Mg replacing Nb in cubic niobium(IV) carbide (Fm3̄m, No. 225) was studied in r2SCAN (remark: not checked against measurements), where its solution energy (against bulk Mg and bulk Nb) equals 1.65 eV.
Within RPBE on r2SCAN geometries, an Hf atom dissolved interstitially in amorphous Cu₅₀Ta₅₀ (largest-void insertion with ionic relaxation, mean of the per-site values) (remark: not checked against measurements; a learned potential made the glass) is found to have a solution energy (against bulk Hf) of 0.42 eV.